Within r2SCAN, an O atom (bonded to 3 In and 1 Zn; 3.34 Å from the defect) at an O vacancy (charge +2; the missing O was bonded to 4 In; nearest metals In at 1.8 Å, In at 2.4 Å, In at 2.9 Å, In at 3.0 Å and Zn at 3.2 Å) in amorphous In-Zn oxide (In:Zn = 5:1) (remark: not checked against measurements; a learned potential made the glass; without the cell's charged background, about 0.2 eV higher per unit of positive charge; with the core hole its sign may differ) is found to have an initial-state contribution to the O 1s binding energy shift from the average over O atoms in the defect-free film of -0.08 eV and an O 1s binding energy shift in the initial-state approximation, relative to the same atom without the defect of -0.04 eV.